{"formula": "Ni2FeV", "sg": "No. 123", "xc": "r2SCAN", "interband contribution to ε2 at 0.5 eV": 66, "interband contribution to ε2 at 0.75 eV": 37, "interband contribution to ε2 at 1 eV": 34, "interband contribution to ε2 at 1.25 eV": 41, "interband contribution to ε2 at 1.5 eV": 44, "interband contribution to ε2 at 2 eV": 43}
{"formula": "AuPd6Rh", "sg": "No. 123", "xc": "r2SCAN", "interband contribution to ε2 at 0.5 eV": 107, "interband contribution to ε2 at 0.75 eV": 96, "interband contribution to ε2 at 1 eV": 60, "interband contribution to ε2 at 1.25 eV": 39, "interband contribution to ε2 at 1.5 eV": 31, "interband contribution to ε2 at 2 eV": 20}
{"formula": "Au7GeBi2", "sg": "No. 115", "xc": "r2SCAN", "interband contribution to ε2 at 3 eV": 13, "interband contribution to ε2 at 5 eV": 5.7}
{"formula": "Pt2MgLa", "sg": "No. 166", "xc": "r2SCAN", "interband contribution to ε2 at 0.5 eV": 27, "interband contribution to ε2 at 0.75 eV": 37, "interband contribution to ε2 at 1 eV": 39, "interband contribution to ε2 at 1.25 eV": 25, "interband contribution to ε2 at 1.5 eV": 20, "interband contribution to ε2 at 2 eV": 20}
{"formula": "AgNi2Y2", "sg": "No. 127", "xc": "r2SCAN", "interband contribution to ε2 at 3 eV": 9.8, "interband contribution to ε2 at 5 eV": 4.6}
{"formula": "Rh3B2", "sg": "Fdd2", "xc": "r2SCAN", "interband contribution to ε2 at 3 eV": 11, "interband contribution to ε2 at 5 eV": 10}
{"formula": "SnNbHf2", "sg": "No. 123", "xc": "r2SCAN", "interband contribution to ε2 at 3 eV": 18, "interband contribution to ε2 at 5 eV": 10}
{"formula": "alpha-HgNa", "xc": "r2SCAN", "interband contribution to ε2 at 0.5 eV": 91, "interband contribution to ε2 at 0.75 eV": 50, "interband contribution to ε2 at 1 eV": 16, "interband contribution to ε2 at 1.25 eV": 8.2, "interband contribution to ε2 at 1.5 eV": 6.8, "interband contribution to ε2 at 2 eV": 2.7}
{"formula": "Pt2RhCa2", "sg": "No. 71", "xc": "r2SCAN", "interband contribution to ε2 at 3 eV": 11, "interband contribution to ε2 at 5 eV": 6.5}
{"formula": "Al4Pt3Y2Si", "sg": "No. 115", "xc": "r2SCAN", "interband contribution to ε2 at 0.5 eV": 53, "interband contribution to ε2 at 0.75 eV": 43, "interband contribution to ε2 at 1 eV": 39, "interband contribution to ε2 at 1.25 eV": 25, "interband contribution to ε2 at 1.5 eV": 16, "interband contribution to ε2 at 2 eV": 16}
{"formula": "AlAuTa4C2", "sg": "No. 187", "xc": "r2SCAN", "interband contribution to ε2 at 3 eV": 18, "interband contribution to ε2 at 5 eV": 8.8}
{"formula": "Zn5Cu4Ba2", "sg": "No. 12", "xc": "r2SCAN", "interband contribution to ε2 at 0.5 eV": 85, "interband contribution to ε2 at 0.75 eV": 64, "interband contribution to ε2 at 1 eV": 53, "interband contribution to ε2 at 1.25 eV": 34, "interband contribution to ε2 at 1.5 eV": 26, "interband contribution to ε2 at 2 eV": 13}
{"formula": "Hf2Mg3", "sg": "No. 166", "xc": "r2SCAN", "interband contribution to ε2 at 0.5 eV": 66, "interband contribution to ε2 at 0.75 eV": 79, "interband contribution to ε2 at 1 eV": 69, "interband contribution to ε2 at 1.25 eV": 56, "interband contribution to ε2 at 1.5 eV": 41, "interband contribution to ε2 at 2 eV": 26}
{"formula": "Ni3Tb2Si5", "sg": "No. 72", "xc": "r2SCAN", "interband contribution to ε2 at 0.5 eV": 63, "interband contribution to ε2 at 0.75 eV": 43, "interband contribution to ε2 at 1 eV": 38, "interband contribution to ε2 at 1.25 eV": 28, "interband contribution to ε2 at 1.5 eV": 21, "interband contribution to ε2 at 2 eV": 18}
{"formula": "In3Zn2Sr3", "sg": "No. 63", "xc": "r2SCAN", "interband contribution to ε2 at 0.5 eV": 51, "interband contribution to ε2 at 0.75 eV": 29, "interband contribution to ε2 at 1 eV": 19, "interband contribution to ε2 at 1.25 eV": 25, "interband contribution to ε2 at 1.5 eV": 26, "interband contribution to ε2 at 2 eV": 17}
{"formula": "Sc4C2F3", "sg": "No. 164", "xc": "r²SCAN+rVV10", "interband contribution to ε2 at 0.5 eV": 13, "interband contribution to ε2 at 0.75 eV": 0.01, "interband contribution to ε2 at 1 eV": 0.18, "interband contribution to ε2 at 1.25 eV": 0.87, "interband contribution to ε2 at 1.5 eV": 1.6, "interband contribution to ε2 at 2 eV": 1.6}